First-principles data

Task: estimate the LDA + Landauer transport result for Al-site Mn in the Σ5 (310)/[001] symmetric tilt GB of RuAl with the CsCl structure (GB solute coverage = 3.55 atoms nm⁻²) (remark: the same calculation in r2SCAN missed its lab check on pure metals' clean boundaries; what a magnetic solute adds depends strongly on the functional; may not be converged).
Answer: spin-resolved specific resistance (spin up) 4.36 fΩ m² and RA of the spin-down channel alone 4.43 fΩ m²

Task: estimate the r²SCAN result for V_O with added N near the a-Al2O3/a-InGaZnO4 interface (depth in a-Al2O3 = 1.4 Å, relative to interface 2) (remark: one site in one model; the glass itself may hold the carrier; the same calculation in HSE06 missed its lab check).
Answer: 0/-1 trap level above the valence band edge of amorphous InGaZnO4 1.34 eV

Q: What does r²SCAN ΔSCF on r²SCAN+rVV10 geometries give for a surface Al atom (bonded to 3 N, and to N of the adsorbate; level with the adsorbate-free surface's top heavy atom; one of 2 alike) beside intact adsorbed SiMe2(NMe2)2 on bare AlN(10-10) (coverage 1.08 per nm²) (remark: its lab check passed, but had no case like this; at best metastable, as a reacted form is lower)?
A: The Al 2p3/2 chemical shift referenced to the substrate's own Al 2p3/2 line is 0.46 eV, the Al 2p3/2 BE shift from the substrate line (initial-state part only) is 0.38 eV and the core-hole screening contribution to the Al 2p3/2 BE shift relative to the substrate signal is 0.08 eV.

Task: estimate the r²SCAN result for C in bcc Nb at the Σ = 3 symmetric tilt boundary, GB plane (111), rotation axis [1-10] (solute at its minimum-energy site, area per solute 0.76 nm²) (remark: a lower structure of the clean boundary exists).
Answer: solute-to-nearest-Nb distance for the C solute 2.15 angstrom, Bader charge of the C solute -1.85 e and V_Voronoi of the C solute 10.7 Å³

Task: estimate the r²SCAN result for an N DB with two Si back bonds near the Si3N4/Al0.25Ga0.75N interfaces on the polar faces (5.2 Å into the amorphous Si3N4 from interface 1, the metal face, (0001), of Al0.25Ga0.75N against Si3N4, total charge 0, reaction: N• + H2 → N-H + H) (remark: one path at one site in one model; not checked against measurements).
Answer: IS energy referenced to the separated reactants, neutral dangling bond and gas-phase H2 0.39 eV, ETS relative to neutral DB + H2(g) 1.03 eV, energy change from the isolated neutral dangling bond and gaseous H2 to the final state 0.32 eV and total-energy change from separated reactants to separated products 0.32 eV

Task: estimate the B3LYP-D4/C-PCM result for the second transition state in the aqueous cleavage of the Ge-Si bond of GeHF2-SiH3 (a cluster model of SiGe) by HF2⁻ (3 further explicit waters, etchant at 1 mol/L, associative path; at this point: Ge-F forms and 2 H transfers).
Answer: d(Ge–Si) for the bond to the leaving group 2.386 angstrom, imaginary frequency (absolute value) 113 cm⁻¹, germanium–fluorine separation along the forming bond 2.325 angstrom and entering group–reaction centre–leaving group angle 72 deg

Task: estimate the r²SCAN result for an O atom (bonded to 2 Ga; 1.88 Å from the defect) at interstitial H (charge +1; as a hydroxyl; nearest metals Ga at 2.4 Å, In at 2.5 Å, Ga at 2.6 Å, In at 2.7 Å and Ga at 2.8 Å) in In-Ga-O in the amorphous phase (In:Ga at. ratio 1:2) (remark: such values missed their lab check; a learned potential made the glass).
Answer: ¹⁷O C_Q -4.61 MHz and quadrupolar asymmetry 0.75

Task: estimate the r²SCAN+rVV10 on rescaled PBEsol geometries result for the step edge parallel to [011] between (100) terraces of Al (Fm-3m, no. 225) (unreconstructed, monatomic height) (remark: this method missed its lab check; not converged with the slab's thickness or the k-mesh).
Answer: isolated-step energy per unit length (extrapolated from terrace widths of 4.3 to 15.6 Å) 50.7 meV/Å

Task: estimate the RPBE on r²SCAN geometries result for Pd migration by the vacancy mechanism in TiSi2 (Fddd) (on Si's site, paired with a vacancy of Si, axes a < b < c, rich limits set by the pure elements or spontaneous vacancies, ignoring other compounds) (remark: the same calculation in r2SCAN missed its lab check; an upper bound; diffusion in real samples may be far faster).
Answer: activation energy of diffusion with equilibrium vacancies, Ti-rich 1.93 eV and activation energy of diffusion with equilibrium vacancies, Si-rich 2.70 eV

Task: estimate the r²SCAN-D4//ωB97X-D3(BJ) result for the gas-phase dissociative ionization e⁻ + BH3(OMe2) → BH3 + Me2O⁺ + 2 e⁻ (remark: not checked against measurements).
Answer: thermochemical threshold Eth(0 K) 10.29 eV

Task: estimate the r²SCAN+rVV10 result for MoCl5 adsorbed on a-TiO2 slab with 4.1 surface OH per nm² (in-plane cell area 1.46 nm²) (remark: includes a surface proton's move; one patch of a glass that a learned potential made).
Answer: nearest-neighbour distance from the molecule's Mo to surface O 1.76 angstrom, nearest-neighbour distance from the molecule's Cl to surface Ti 2.46 angstrom, nearest-neighbour distance from the molecule's Cl to surface H 2.37 angstrom, maximum fractional increase in the molecule's Mo-Cl bond length upon adsorption 19 % and net Bader charge of the adsorbed molecule -0.45 e

Q: What does HSE give for substitutional Ge on the La site in hexagonal La2O3 (P-3m1, no. 164) (lowest-energy configuration for each charge state) (remark: not checked against measurements)?
A: The defect relaxation volume in charge state -3 at EF = E_VBM is 16.9 Å³, the relaxation volume for q = -3, EF at the CBM is 14.4 Å³, the strain derivative of the defect formation energy, dE_f/dε, for biaxial tension in the (001) plane, q = -3, EF at the VBM is -361 meV/%, the strain derivative of the defect formation energy for uniaxial stress along [100] (tensile strain positive), charge state -3, EF at the VBM, minimum over defect orientations is -78 meV/% and the formation energy change per unit tensile strain under [100] uniaxial stress, highest value over orientations, q = -3, EF at the valence band maximum is -30 meV/%.